With PET-OMat-S+D3(BJ) (machine-learned potential), we obtain for an atomically thin sheet of BiSbSe₂Te (biaxial strain ε_∥ = +0.75%) an energy relative to the unstrained structure of 0.676 meV per atom and a mean in-plane stress (σ_xx + σ_yy)/2 (negative in compression) of 0.482 N/m.

Calculations on tetragonal SnCO₄ in I4̄, tetragonal (+1.2% (001) biaxial strain) with DFT-PBE yield an energy relative to the unstrained structure of 0.363 meV per atom and an average in-plane stress (σ_xx + σ_yy)/2 (tensile > 0) of 0.476 GPa.

Calculations on orthorhombic Ga₃AlP₂As₂ in Amm2, orthorhombic ([010] axis strained uniaxially by +2.4%) with PET-OMat-S+D3(BJ) (machine-learned potential) yield an energy relative to the unstrained structure of 4.354 meV per atom and a uniaxial stress (+ tensile, − compressive) of 2.614 GPa.

With DFT-PBEsol, we obtain for rhombohedral Zn₂GeHfO₆ in R3, rhombohedral (+1.6% (0001) biaxial strain) an energy relative to the unstrained structure of 6.020 meV per atom and an average in-plane stress (σ_xx + σ_yy)/2 (tensile > 0) of 6.143 GPa.

Calculations on rhombohedral Mg₂InGa₃O₈ in R3̄m, rhombohedral (-1.6% (0001) biaxial strain) with MACE-MPA-0 (machine-learned potential) yield an energy relative to the unstrained structure of 5.852 meV per atom and an average in-plane stress (σ_xx + σ_yy)/2 (tensile > 0) of -5.250 GPa.

Calculations on TiN (-0.75% (110) biaxial strain) with MEAM (force field) yield an energy relative to the unstrained structure of 2.247 meV per atom and an average in-plane stress (σ_xx + σ_yy)/2 (tensile > 0) of -5.097 GPa.

Calculations on hexagonal CoFe in P6̄m2, hexagonal ([0001] axis strained uniaxially by -1%) with PET-OMAD-S (machine-learned potential) yield an energy relative to the unstrained structure of 1.608 meV per atom and a uniaxial stress (+ tensile, − compressive) of -5.194 GPa.

With DFT (LDA), we obtain for orthorhombic TiF₂Br₂ in Cmmm, orthorhombic (+2% (010) biaxial strain) an energy relative to the unstrained structure of 9.635 meV per atom and an average in-plane stress (σ_xx + σ_yy)/2 (tensile > 0) of 3.192 GPa.

Calculations on Ta5MoC6 in C2/m (+3.6% shear strain between [010] and [001]) with SevenNet-0 (machine-learned potential) yield an energy relative to the unstrained structure of 5.070 meV per atom and a shearing stress (τ) of 4.088 GPa.

With SevenNet-l3i5 (machine-learned potential), we obtain for Cs2AgYCl6 in Fm-3m (+2% biaxial strain in the (001) plane) an energy relative to the unstrained structure of 1.941 meV per atom and an average in-plane stress (σ_xx + σ_yy)/2 (tensile > 0) of 0.448 GPa.

With MACE-MPA-0 (machine-learned potential), we obtain for NaBiTe2 in I41/amd (+2.25% shear strain between [110] and [001]) (remark: doubtful: the cells may differ in a second way, such as a distortion that only some of them made, so their differences needn't come from the stated change) an energy relative to the unstrained structure of -4.446 meV per atom and a shearing stress (τ) of 0.087 GPa.

Calculations on monoclinic HfTiO₄ in C2/m, monoclinic (+4.5% shear, axes [010] and [001]) with PET-MAD-S 1.6 (machine-learned potential) yield an energy relative to the unstrained structure of 3.443 meV per atom and a shearing stress (τ) of 1.981 GPa.

With MACE-MPA-0 (machine-learned potential), we obtain for orthorhombic CoNiGe₂ in Pmc2₁, orthorhombic (uniaxially strained by +1% along [010], zero transverse strain) an energy relative to the unstrained structure of 0.727 meV per atom and a uniaxial stress (+ tensile, − compressive) of 1.730 GPa.

Calculations on SnGe in R3m (-0.8% biaxial strain in the (0001) plane) with MACE-MPA-0 (machine-learned potential) yield an energy relative to the unstrained structure of 0.917 meV per atom and an average in-plane stress (σ_xx + σ_yy)/2 (tensile > 0) of -0.640 GPa.

With SevenNet-l3i5 (machine-learned potential), we obtain for orthorhombic Ag₂NiSn in Pmm2, orthorhombic (+4.5% (001) biaxial strain) an energy relative to the unstrained structure of 19.21 meV per atom and an average in-plane stress (σ_xx + σ_yy)/2 (tensile > 0) of 3.981 GPa.

Calculations on a sheet of InGaS2 (-3% biaxial strain in its plane) with DFT-PBEsol yield an energy relative to the unstrained structure of 17.39 meV per atom and a mean in-plane stress (σ_xx + σ_yy)/2 (negative in compression) of -3.258 N/m.

Calculations on orthorhombic HfZrO₄ in Pmmn, orthorhombic ([010] axis strained uniaxially by +3%) with DFT-PBE yield an energy relative to the unstrained structure of 6.300 meV per atom and a uniaxial stress (+ tensile, − compressive) of 5.964 GPa.

Calculations on B1 CdTe (uniaxially strained by -2.25% along [110], zero transverse strain) with PET-OMat-S (machine-learned potential) yield an energy relative to the unstrained structure of 3.054 meV per atom and a uniaxial stress (+ tensile, − compressive) of -1.556 GPa.

Calculations on GaPO4 in I-4 (+2.4% uniaxial strain along [110]) with DFT-PBEsol yield an energy relative to the unstrained structure of 0.612 meV per atom and a uniaxial stress (+ tensile, − compressive) of 0.806 GPa.

With DFT-PBEsol, we obtain for monoclinic Y₂GeO₅ in C2/c, monoclinic (-2.4% (100) biaxial strain) an energy relative to the unstrained structure of 6.444 meV per atom and an average in-plane stress (σ_xx + σ_yy)/2 (tensile > 0) of -2.981 GPa.

Calculations on orthorhombic NiCu in Pmmn, orthorhombic (-0.75% (001) biaxial strain) with MACE-MPA-0 (machine-learned potential) yield an energy relative to the unstrained structure of 1.072 meV per atom and an average in-plane stress (σ_xx + σ_yy)/2 (tensile > 0) of -2.058 GPa.

Calculations on monoclinic Ti₃Hf₂C₂N₃ in Cm, monoclinic (ε_biax = -4.5% in the (010) plane, all other strains zero) with SevenNet-0 (machine-learned potential) yield an energy relative to the unstrained structure of 89.58 meV per atom and an average in-plane stress (σ_xx + σ_yy)/2 (tensile > 0) of -32.78 GPa.

With MEAM (force field), we obtain for orthorhombic MnCoNi₂ in Pmmm, orthorhombic ([100] axis strained uniaxially by -3%) an energy relative to the unstrained structure of 7.451 meV per atom and a uniaxial stress (+ tensile, − compressive) of -7.362 GPa.

With DFT-PBEsol, we obtain for monoclinic Rb₄NCl in C2/m, monoclinic (-3.6% (001) biaxial strain) an energy relative to the unstrained structure of 3.954 meV per atom and an average in-plane stress (σ_xx + σ_yy)/2 (tensile > 0) of -0.389 GPa.